Calculated properties

ordered PbSe0.75Te0.25 in C2/m, #12 was studied in DFT (LDA), where its highest zone-center phonon frequency of the computed cell equals 137.1 1/cm.
AlSe2 in P-1 was studied in PET-OMat-S+D3(BJ) (machine-learned potential), where its highest zone-center phonon frequency of the computed cell equals 446.2 1/cm.
Sn2PdMgSr in F222, #22 was studied in PET-OMat-S (machine-learned potential), where its highest zone-center phonon frequency of the computed cell equals 256.1 1/cm.
Within DFT-PBEsol, PbAl in P4/mmm, #123 is found to have a highest zone-center phonon frequency of the computed cell of 178.3 1/cm.
Within hybrid DFT (HSE06), Zn2Hg2SeS3 in C2, #5 is found to have a highest zone-center phonon frequency of the computed cell of 304.4 1/cm and an energy of mixing ΔE_mix (reference states: HgZnS2 and HgZnSe2, both in space group I-42d) of 3.941 meV atom⁻¹.
NiO in R-3m, #166 (-3% uniaxial deformation along [1-100], cell otherwise fixed) was studied in DFT-PBEsol, where its highest zone-center phonon frequency of the computed cell equals 450.1 1/cm, its maximum site-projected spin moment equals 1.282 μ_B, its E_strain equals 8.433 meV atom⁻¹ and its uniaxial normal stress (compression negative) equals -10.59 GPa. When unstrained NiO (NaCl type, rhombohedrally distorted, R-3m) is measured, the ordered moment is 1.8 μB (for Ni).
Within r2SCAN+D3(BJ), PtSnS2SeTe in Cm, #8 is found to have a highest zone-center phonon frequency of the computed cell of 302.0 1/cm and an energy of mixing ΔE_mix (reference states: Pt2S2SeTe and Sn2S2SeTe, both in space group Cm) of -37.88 meV atom⁻¹.
Ga2La4SiGe5 in C2, #5 was studied in SevenNet-0 (machine-learned potential) (remark: doubtful: it relaxed to a cell whose proportions differ from the given one's by over 8%), where its highest zone-center phonon frequency of the computed cell equals 234.5 1/cm and its energy of mixing ΔE_mix (reference states: La2GaSi3 and La2GaGe3, both in space group Imm2) equals 9.055 meV atom⁻¹.
Within r2SCAN+D3(BJ)-ATM, SnNa2Cl6 in P-31m, #162 is found to have a highest zone-center phonon frequency of the computed cell of 309.0 1/cm.
WAlSe3S in Amm2 was studied in hybrid DFT (HSE06), where its highest zone-center phonon frequency of the computed cell equals 405.9 1/cm.
Within r2SCAN+D4, AuNa4IBrCl in P2/m, #10 is found to have a highest zone-center phonon frequency of the computed cell of 200.4 1/cm and an energy of mixing ΔE_mix (reference states: Na4AuBr2Cl and Na4AuI2Cl, both in space group P2/m) of -1.749 meV atom⁻¹.
Within DFT (r2SCAN), CaSr2Ba2O5 in Cm, #8 is found to have a highest zone-center phonon frequency of the computed cell of 365.3 1/cm.
Within DFT (r2SCAN), Ag3Li3Sb2O8 in R3, #146 is found to have a highest zone-center phonon frequency of the computed cell of 725.7 1/cm.
Within SevenNet-0 (machine-learned potential), Zn4As2IBr in I-4, #82 is found to have a highest zone-center phonon frequency of the computed cell of 234.7 1/cm and an energy of mixing ΔE_mix (reference states: Zn2AsBr and Zn2AsI, both in space group I-42d) of 1.379 meV atom⁻¹.
Within DFT (r2SCAN), ordered InSb0.5P0.5 in P-4m2, #115 is found to have a highest zone-center phonon frequency of the computed cell of 286.3 1/cm and an energy of mixing ΔE_mix (reference states: InP and InSb, both in space group F-43m) of 54.20 meV atom⁻¹.
Nb3KCs2O9 in P3m1, #156 was studied in DFT-PBEsol, where its highest zone-center phonon frequency of the computed cell equals 826.7 1/cm.